Simulation summary

- VRhPd<sub>6</sub> (#123): SevenNet-l3i5 (machine-learned potential) elastic constant C<sub>44</sub> 86.12 GPa, highest zone-center phonon frequency of the computed cell 222.7 1/cm, ν<sub>H</sub> 0.351, v<sub>L</sub> (polycrystal) 4.782 km s⁻¹, transverse sound velocity v<sub>t</sub> of the polycrystalline aggregate 2.293 km s⁻¹, elastic-constant Debye temperature T<sub>D</sub> 311.0 K
- Co<sub>2</sub>NbGe<sub>2</sub> (#127): GGA-PBEsol elastic constant C<sub>44</sub> 58.88 GPa, ν<sub>H</sub> 0.317, v<sub>L</sub> (polycrystal) 5.920 km s⁻¹, transverse sound velocity v<sub>t</sub> of the polycrystalline aggregate 3.065 km s⁻¹, elastic-constant Debye temperature T<sub>D</sub> 435.1 K
- In2B2Al3P7 (R3m): PET-OMat-S+D3(BJ) (machine-learned potential) elastic constant C<sub>44</sub> 39.58 GPa, ν<sub>H</sub> 0.296, H<sub>V</sub> (empirical estimate) 6.501 GPa, v<sub>L</sub> (polycrystal) 6.595 km s⁻¹, transverse sound velocity v<sub>t</sub> of the polycrystalline aggregate 3.550 km s⁻¹, elastic-constant Debye temperature T<sub>D</sub> 441.7 K
- Sc<sub>3</sub>PtAu<sub>2</sub> (#123): MACE-MPA-0 (machine-learned potential) elastic constant C<sub>44</sub> 48.82 GPa, ν<sub>H</sub> 0.322, v<sub>L</sub> (polycrystal) 3.803 km s⁻¹, transverse sound velocity v<sub>t</sub> of the polycrystalline aggregate 1.951 km s⁻¹, elastic-constant Debye temperature T<sub>D</sub> 243.4 K
- PdNi<sub>6</sub>Ag<sub>3</sub>Sn<sub>2</sub> (#164): SevenNet-0 (machine-learned potential) elastic constant C<sub>44</sub> 17.72 GPa, ν<sub>H</sub> 0.441, v<sub>L</sub> (polycrystal) 4.015 km s⁻¹, transverse sound velocity v<sub>t</sub> of the polycrystalline aggregate 1.306 km s⁻¹, elastic-constant Debye temperature T<sub>D</sub> 182.2 K
- Ba2UCuO6 (I4/m): r²SCAN (remark: doubtful: the cell is unstable against strain in DFT) elastic constant C<sub>44</sub> 3.39 GPa, ν<sub>H</sub> 0.416
- ordered SnSe<sub>0.6</sub>Te<sub>0.4</sub> (#166): MACE-MPA-0 (machine-learned potential) elastic constant C<sub>44</sub> 33.91 GPa, ν<sub>H</sub> 0.294, v<sub>L</sub> (polycrystal) 3.388 km s⁻¹, transverse sound velocity v<sub>t</sub> of the polycrystalline aggregate 1.830 km s⁻¹, elastic-constant Debye temperature T<sub>D</sub> 196.7 K
- CsNa<sub>2</sub>PO<sub>4</sub> (#121): PET-MAD-S 1.6 (machine-learned potential) elastic constant C<sub>44</sub> 11.53 GPa, ν<sub>H</sub> 0.334, v<sub>L</sub> (polycrystal) 4.546 km s⁻¹, transverse sound velocity v<sub>t</sub> of the polycrystalline aggregate 2.268 km s⁻¹, elastic-constant Debye temperature T<sub>D</sub> 303.8 K